Simulation summary

According to r2SCAN+rVV10, WVS2Te2 (space group P3m1) (+3% biaxial strain in the (0001) plane) has a density of states at the Fermi level of 0.170 states/eV per atom, a spin polarisation near the Fermi level of 73.34 % and a largest spin moment on one atom of 1.054 μB. At the MACE-MPA-0 (machine-learned potential) level, HfNb₃O₈ (space group No. 71) shows a volume of 12.4 Å³/atom. According to HSE06@PBE, In2GaP3 (space group Imm2) has a computed smallest direct gap of 1.610 eV. At the DFT (r2SCAN) level, TaNb₇C₄N₄ (space group No. 5) shows a lattice constant a of 8.291 Å, a lattice constant b of 10.41 Å, a lattice constant c of 5.724 Å, a density of 8.687 g/cm³, a mean distance to the nearest neighbour of 2.231 Å and a β of the conventional cell of 133.6 °. At the PET-OMat-S (machine-learned potential) level, Ga2AlP2As (space group P3m1) (at 2 GPa) shows a volume of 21.2 Å³/atom. According to DFT (LDA), NaYAsBr (space group R3m) (+2% biaxial strain in the (0001) plane) has an energy relative to the unstrained cell of 5.243 meV/atom and a mean in-plane stress, positive in tension of 1.625 GPa. At the DFT (LDA) level, Ti₂IrCu (space group No. 11) shows a mean distance from the Ir site to its 4 nearest neighbours of 2.524 Å. According to vdW-DF-C09, In₃Al₃N₄P₂ (space group No. 8) (in the Ga₃Al₃N₄P₂ lattice) has a density of states within about 0.4 eV of the Fermi level of 0.064 states/eV per atom.